- NaRhBi (I4/mmm), face: (0 0 1): r2SCAN+rVV10 average surface energy of the equilibrium crystal shape 0.56 J/m², dominant facet family's share of the equilibrium crystal shape (ECS) area 52 %, Wulff shape flatness 2.59, equilibrium crystal shape (ECS) elongation 1, equilibrium crystal shape (ECS) sphericity Ψ 0.79, 5 nm particle formation energy -0.106 eV per atom